Simulation summary

compound	case	theory	remark	result
unsupported 5-cation-layer ZrO2 (211) slab cleaved from the antipolar Pbca phase	orientation referred to a 10.1 Å × 5.3 Å × 5.1 Å cell, in-plane strain ε_xx = ε_yy = +3%, uncovered faces	r²SCAN on r²SCAN+rVV10 geometries	not checked against measurements	surface energy γ (mean of both faces, relative to the equally strained crystal) 1.31 J m⁻²; total energy minus that of the strain-free bulk P21/c structure 492.1 meV per cation; energy of the corresponding bulk at the same strain with respect to unstrained monoclinic (P21/c) bulk 97.4 meV per cation; absolute electrostatic potential energy difference between the vacuum regions on either side of the slab 0.00 eV
unsupported (011) nanosheet comprising 7 cationic layers of orthorhombic Pbcn-Hf0.5Zr0.5O2	indices defined for lattice constants 4.9, 5.7, 5.2 Å, hafnium and zirconium occupying alternate planes, nothing adsorbed	HSE06 on r²SCAN+rVV10 geometries	not checked against measurements	surface energy γ (mean of both faces) 1.59 J m⁻²; excess energy over the monoclinic bulk crystal (space group P21/c) 625.6 meV per cation; relative energy of the parent bulk polymorph, referenced to bulk monoclinic P21/c 84.1 meV per cation; absolute electrostatic potential energy difference between the vacuum regions on either side of the slab 0.26 eV
unsupported 6-cation-layer HfO2 (100) slab cleaved from the antipolar Pbca phase	orientation referred to a 10.0 Å × 5.2 Å × 5.0 Å cell, in-plane strain ε_xx = ε_yy = +3%, uncovered faces	HSE06 on r²SCAN+rVV10 geometries	not checked against measurements; it may have no barrier to the lower form; only metastable	surface energy γ (mean of both faces, relative to the equally strained crystal) 1.75 J m⁻²; total energy minus that of the strain-free bulk P21/c structure 645.8 meV per cation; absolute electrostatic potential energy difference between the vacuum regions on either side of the slab 0.00 eV